Calculated properties

Within DFT-LDA, ordered Y2Se0.5S2.5 (Cm) is found to have a CBM effective mass of 0.41 m₀.
ZnCdSn3O8 (Cm) was studied in DFT (PBEsol), where its CBM effective mass equals 0.22 m₀.
La2YCu3O6 (C2/m) was studied in optB86b-vdW (remark: doubtful), where its CBM effective mass equals 0.77 m₀.
ordered Ge0.9Si0.1 (R3m) was studied in MS-B86bl, where its CBM effective mass equals 0.03 m₀.
Within HLE16, ordered Sn0.1Si0.9 (Imm2) (remark: doubtful) is found to have a CBM effective mass of 0.32 m₀.
Li2NaAuO (P4/mmm) was studied in SOGGA11, where its CBM effective mass equals 0.17 m₀.
CsLiCdO2 (P3m1) was studied in r²SCAN+D4, where its CBM effective mass equals 0.31 m₀.
AgLu2AsSe2 (I-4m2) was studied in optB88-vdW, where its CBM effective mass equals 0.93 m₀.